Computed values

Formula & Symmetry & System & Theory & ΔE vs. P3 order [meV per atom] \\
\hline
GeSi$_{3}$O$_{8}$ & No. 150 & P321 atomic arrangement with 50% mixed pairs & PBE & 0.049 \\